Crystal; Space group; Theory; ΔHf [eV/atom]
ordered Ga0.8Al0.2N; No. 115; r2SCAN meta-GGA; -0.82